Computed values

tungsten silicide (WSi2) (I4/mmm, no. 139), stoichiometric compound; PBEsol + transition-state theory with r2SCAN vibrations (remark: the same calculation in r2SCAN missed its lab check on diffusion in compounds; may not be converged with the cell's size; a lower path may exist); activation energy for net-transport (non-tracer) diffusion of Si along the c axis at 300 °C: 3.20 eV; log₁₀(Dc / cm² s⁻¹) for net Si transport at 100 °C (non-tracer): -44.0; log₁₀(Dc / cm² s⁻¹) for net Si transport at 300 °C (non-tracer): -28.9; log₁₀(Dc / cm² s⁻¹) for net Si transport at 400 °C (non-tracer): -24.7